Computed values

| Crystal | Space group | System | Functional | Remark | Result |
|---|---|---|---|---|---|
| Sn2Si4C3Ge3 | P3m1, no. 156 | (0001) in-plane biaxial strain of +1.2% | LDA | - | density of states within about 0.4 eV of the Fermi energy 0.184 states/eV per atom |
| RhIn3 | P4_2/mnm, no. 136 | - | PBE | - | density of states within about 0.4 eV of the Fermi energy 0.289 states/eV per atom |
| SnSi7C4Ge4 | P3m1, no. 156 | at 20 GPa | GFN1-xTB (tight binding) | doubtful: the cells may differ in a second way, such as a distortion that only some of them made, so their differences needn't come from the stated change | density of states within about 0.4 eV of the Fermi energy 0.231 states/eV per atom |
| HfMoWTiO8 | Pmmm | -2% biaxial strain in the (100) plane | PBE | doubtful: the average over energy may be far from the value at the Fermi level itself, and can even change the other way | density of states within about 0.4 eV of the Fermi energy 0.701 states/eV per atom |
| K4RuIrO6 | C2, no. 5 | - | PBEsol | - | density of states within about 0.4 eV of the Fermi energy 0.483 states/eV per atom; near-EF spin polarization 1.54 %; largest on-site spin moment 0.855 μB |
| Zr3Ta2Si3 | P63/mcm | - | revTPSS | - | density of states within about 0.4 eV of the Fermi energy 0.545 states/eV per atom |
| Nb4WSi | P4/mcc, no. 124 | - | PBEsol | - | density of states within about 0.4 eV of the Fermi energy 1.036 states/eV per atom |
| WTi3O8 | C2/m, no. 12 | (001) in-plane biaxial strain of +1% | r2SCAN | doubtful: the average over energy may be far from the value at the Fermi level itself, and can even change the other way | density of states within about 0.4 eV of the Fermi energy 0.368 states/eV per atom; near-EF spin polarization 62.12 % |
| Hf3TiAl2C2 | P-3m1, no. 164 | P-3m1 ordering, 17% unlike pairs | PBE | - | density of states within about 0.4 eV of the Fermi energy 0.346 states/eV per atom |
| PdNiSi2 | Pmm2, no. 25 | uniaxial ε_[001] = -2.25%, ε⊥ = 0 | PBE | doubtful | density of states within about 0.4 eV of the Fermi energy 0.280 states/eV per atom; E_strained − E_unstrained 6.816 meV/atom; uniaxial stress (+ tensile, − compressive) -8.026 GPa |
| WSn3S3Se5 | P3m1, no. 156 | - | LDA | - | density of states within about 0.4 eV of the Fermi energy 0.272 states/eV per atom |
| W5GeSi9 | Imm2, no. 44 | uniaxial ε_[010] = -3.6%, ε⊥ = 0 | PBE | - | density of states within about 0.4 eV of the Fermi energy 0.153 states/eV per atom |
| PtSTe | Cm, no. 8 | ε_[010] = -1.5%, uniaxial | LDA | - | density of states within about 0.4 eV of the Fermi energy 0.302 states/eV per atom |
| Fe9CoPd2 | P4/mmm, no. 123 | (001) in-plane biaxial strain of +1.5% | AM05 | - | density of states within about 0.4 eV of the Fermi energy 0.811 states/eV per atom; near-EF spin polarization -51.54 %; largest on-site spin moment 2.861 μB |
| Ti3NbO8 | P2/m, no. 10 | (100) in-plane biaxial strain of +3% | PW91 | doubtful | density of states within about 0.4 eV of the Fermi energy 0.388 states/eV per atom |
| Ga7CCl12 | R-3, no. 148 | at 8 GPa | LDA | - | density of states within about 0.4 eV of the Fermi energy 0.175 states/eV per atom |